Simulation summary

crystal; space group; system; method; remark; result
rhombohedral antimony; R3̄m; +2.25% biaxial strain in the (0001) plane; PW91; doubtful; DOS within ~0.2 eV of EF 0.087 states/eV per atom
KVOTe; Pmm2; -; LDA; -; "DOS within ~0.2 eV of EF 0.360 states/eV per atom; mean carrier speed at the Fermi energy 3.538 10⁵ m/s; near-EF spin polarization 58.22 %; largest local spin magnetic moment μ_spin 1.928 Bohr magnetons"
Zr2CoNiSi4; Pm; -0.75% biaxial strain in the (001) plane; PBEsol; -; "DOS within ~0.2 eV of EF 0.347 states/eV per atom; E(ε) − E(0) 1.252 meV atom⁻¹; mean in-plane stress (negative in compression) -1.786 GPa"
hexagonal aluminum antimonide (AlSb); P6₃/mmc; -; rSCAN; -; "DOS within ~0.2 eV of EF 0.314 states/eV per atom; mean carrier speed at the Fermi energy 8.492 10⁵ m/s"
VTiP₂S₆; -; 2D sheet, -1.6% biaxial strain in its plane; LDA; -; "DOS within ~0.2 eV of EF 0.340 states/eV per atom; near-EF spin polarization -94.29 %; largest local spin magnetic moment μ_spin 1.255 Bohr magnetons; E(ε) − E(0) 4.534 meV atom⁻¹; avg. in-plane σ2D (tension > 0) -1.512 N/m"
orthorhombic AlCo₂IrTi₂; Amm2; +1.5% biaxial strain in the (100) plane; LDA; -; DOS within ~0.2 eV of EF 0.754 states/eV per atom
Li2PtGa; F-43m; -3% biaxial strain in the (110) plane; r2SCAN; -; "DOS within ~0.2 eV of EF 0.312 states/eV per atom; mean carrier speed at the Fermi energy 9.206 10⁵ m/s"
orthorhombic NbHf₂ZrN₄; Cmmm; +2.4% uniaxial strain along [010], other dimensions held; PBE; -; "DOS within ~0.2 eV of EF 0.373 states/eV per atom; E(ε) − E(0) 10.94 meV atom⁻¹; tension-positive uniaxial stress 12.19 GPa"
tetragonal In₂Au₂PdSb; P4̄m2; -; r²SCAN+rVV10; -; DOS within ~0.2 eV of EF 0.319 states/eV per atom
PtNi3Ge2Si2; Pm; -; PBE; -; DOS within ~0.2 eV of EF 0.334 states/eV per atom
hexagonal tungsten mononitride (WN); P6₃/mmc; -; PBE; -; "DOS within ~0.2 eV of EF 0.401 states/eV per atom; mean carrier speed at the Fermi energy 8.017 10⁵ m/s"
orthorhombic Nb₂ZrHf₂N₅; Immm; +1.5% biaxial strain in the (001) plane; PBE; doubtful: the k-mesh, or the interpolation on it, may be too coarse; DOS within ~0.2 eV of EF 0.459 states/eV per atom
Ni4GeSi; P-6m2; at 12 GPa; PBE; -; DOS within ~0.2 eV of EF 0.565 states/eV per atom
hexagonal ordered W₀.₅Mo₀.₅N; P6₃/mmc; +1.6% biaxial strain in the (0001) plane; PBEsol; -; "DOS within ~0.2 eV of EF 0.362 states/eV per atom; E(ε) − E(0) 11.55 meV atom⁻¹; mean in-plane stress (negative in compression) 11.35 GPa"
TaWS4; -; sheet, +3% uniaxial strain along a shortest lattice vector; PW91; -; DOS within ~0.2 eV of EF 0.390 states/eV per atom
Cu2NF; P-4m2; -0.8% biaxial strain in the (001) plane; PBEsol+D3; -; "DOS within ~0.2 eV of EF 0.330 states/eV per atom; mean carrier speed at the Fermi energy 3.469 10⁵ m/s"